First-principles data

We ran r2SCAN meta-GGA on an O atom (bonded to 3 In and 1 Zn; 3.79 Å from the defect) at an O vacancy with one H 3.6 Å away (charge -1; as H on metal; the missing O was bonded to 2 In, 1 Ga and 1 Zn; the metals nearest to the vacant site are Zn at 1.8 Å, In at 1.8 Å, Zn at 2.5 Å, In at 2.7 Å and In at 3.5 Å) in amorphous indium gallium zinc oxide with an atomic ratio of In:Ga:Zn = 4:1:1 (remark: not checked against measurements; a learned potential made the glass; it may ionize in a larger cell; metals trap two of the electrons, and in HSE06 such forms are almost never as stable as charge +1; without the cell's charged background, about 0.2 eV higher per unit of positive charge; with the core hole its sign may differ) and found that its initial-state chemical shift of the O 1s binding energy from its mean in the defect-free film is -0.16 eV and its initial-state oxygen 1s core-electron binding energy minus that of the same atom without the defect is 0.01 eV.

When surface-bound NiN on aluminum-terminated Ni2Al3(10-11) is calculated with rev-vdW-DF2 (remark: this method missed its lab check), the energy of formation from Ni(s), NH3(g) and H2(g) is 0.38 eV.

When a gain peak (mostly the O-H stretch of OH bonded to two Zn) in the infrared difference spectrum (after less before, reacting groups only, field normal to the surface, 20 cm-1 line width) of the step O-H* + O-SiH2(NEt2)* → (O)2SiH2* + HNEt2 (earlier: SiH2(NEt2)2 binds at O-H and loses NEt2 as HNEt2) on amorphous InGaZnO4 with 6.9 OH per nm² (1.2 nm² cell) is calculated with r²SCAN+rVV10 (remark: not checked against measurements; one small patch, and a learned potential made the glass; the product may have lower forms), the increase in infrared intensity per cell (equivalent single line of the same height) is 31 km/mol.

When interstitial Be in Ta4N3 (I4/mmm) (vacancy-ordered rock-salt structure) is calculated with optB86b-vdW on r²SCAN geometries (remark: not checked against measurements), the solution energy of Be relative to bulk Be is 1.27 eV.

We ran HSE06-D3(BJ)//r²SCAN+rVV10 on the reaction O-H* + Mg(EtCp)2 → O-Mg(EtCp)* + EtCpH (first ligand exchange) on hydroxylated α-Al2O3(0001) with 15.3 bridging OH per nm² (1.37 nm² cell) (remark: not checked against measurements) and found that its energy of the separated products relative to the separated reactants is -1.52 eV, its overall reaction energy at the most favourable site found (isolated reactants → isolated products) is -1.64 eV, its ΔE_rxn from separated reactants to products still adsorbed on the surface is -2.23 eV and its volatile by-product desorption energy is 0.71 eV.

When Mn on Ga's site next to Zn on Ga's site in wurtzite GaN (P63mc) (charge -1, spin 2, about Cs symmetry, nucleus: Mn with 4 N at 1.89 to 2.01 Å, part of the defect and with the most spin) is calculated with DD-PBE0 on HSE06 geometries, the Voronoi spin population of the atom is 3.772 electrons.

We ran optB86b-vdW on the PtSSe-on-GaS heterobilayer in the AbbA CbA stacking, PtSSe planes S-Pt-Se bottom to top (sites lettered from the bottom, anions in capitals, strained to a common lattice) (remark: not checked against measurements; sensitive to the choice of valence shells) and found that its total energy minus that of the AbbA BaC structure is -13.04 meV per unit cell and its interlayer spacing d (between the facing atomic planes) is 2.865 Å.

We ran PBEsol ΔSCF on r²SCAN+rVV10 geometries on a C atom (bonded to 2 H, N and C; one of 4 alike) of intact adsorbed Hf(NEtMe)4 on clean NiSi(010) (Pnma setting, b the shortest axis) (coverage 0.44 per nm²) (remark: its lab check passed, but had no case like this; the thin slab distorts; the surface is metastable, as it has a lower form; the hole is probably overscreened in this small cell; a charge-transfer final state, so the main line may lie higher) and found that its binding energy of the C 1s photoemission line (zero at the Fermi level, calibrated using one measured line) is 286.38 eV.